Crystal & Symmetry & Theory & Average volume per atom [Å³/atom] \\
\hline
Ta8W6Mo2PtC8N7 & P-6m2 & DFT (PBEsol) & 10.8 \\